Computed values

reaction Si$_{2}$H$_{6}$* + F* → SiH$_{3}$SiH$_{2}$* + HF* on the Si/Ti-terminated Ti$_{5}$Si$_{3}$(0001) surface by RPBE//rev-vdW-DF2 (remark: the program warned about an electronic state; a much lower path may exist) → activation energy relative to the separately adsorbed reactants 2.66 eV
low-cristobalite SiO$_{2}$ (101) facet terminated by single silanols at 4.9/nm², C atom (in a molecule with no bond to the surface; bonded to 3 H and N; one of 4 alike) of intact adsorbed Zr(NEtMe)4, θ = 0.61 nm⁻² by PBEsol ΔSCF on r²SCAN+rVV10 geometries (remark: not checked against measurements; at best metastable, as a reacted form is lower) → C 1s CLS relative to gas-phase Zr(NEtMe)4 reference (C bonded to 3 H and N, mean over 4 atoms) 0.07 eV